When monoclinic Nb2P4O15 (#4) is calculated with r2SCAN, the conduction-band density-of-states effective mass is 5.5 mₑ, the 300 K effective density of conduction-band states NC is 3.3e+20 cm⁻³, the energy separation to the next conduction band is 0.05 eV, the hole effective mass mp* is 30 mₑ, the hole DOS effective mass is 14 mₑ and the effective density of states for holes at T = 300 K is 1.3e+21 cm⁻³.
When monoclinic Ta4Pd3Te16 (#12) is calculated with r²SCAN+rVV10, the E_form is -0.38 eV/atom.
We ran r²SCAN+rVV10 on hexagonal GdYH2I4 (#187) and found that its pressure coefficient of the band gap dE_g/dP is -25.7 meV/GPa, its calculated bandgap volume deformation potential αV is 0.60 eV, its calculated change in the smallest direct energy gap per unit volumetric strain is 0.53 eV, its logarithmic volume derivative of the magnetic moment is 0.00 and its K is 23.1 GPa.
We ran HSE06 on CeGdO2Te (I4mm) and found that its calculated energy band gap is 2.40 eV.
We ran r²SCAN+rVV10 on Td-NbIrTe4 (Pmn21) and found that its N_5d(EF) of Ir in states/(eV·Ir atom) is 0.046, its N_4d(EF) of Nb in states/(eV·Nb atom) is 0.47, its N_5s(EF) of Te in states/(eV·Te atom) is 0.003 and its N_5p(EF) of Te in states/(eV·Te atom) is 0.11.
We ran r2SCAN on tetragonal Y5Pt2Ag (#140) and found that its atomic volume is 25.3 A^3/atom.
We ran r2SCAN on antiperovskite tetramanganese nitride (#221) and found that its R(450 nm) is 42 %, its R(550 nm) is 48 %, its R(633 nm) is 46 % and its R(650 nm) is 46 %.
We ran r2SCAN on BaPd5Si3 (Cmcm) and found that its DOS at EF is 0.36 per eV per atom.